{"formula": "gas-phase reaction CH3CH2SH + Si(NH2)4 → NH3 + Si(NH2)3(SCH2CH3)", "case": "second reactant: a molecular model of an amino group; surface modeled: silicon nitride", "xc": "ωB97X-D3(BJ)", "distance between the H and S atoms of the reacting bond in the first reactant [angstrom]": 1.34, "Mayer bond order of the reacting H-S bond in the first reactant": 0.97, "length of the reacting Si–N bond in the second reactant [angstrom]": 1.72, "Mayer bond index for the Si-N bond that reacts in the second reactant": 1.18, "Hirshfeld charge on Si in the second reactant [e]": 0.46}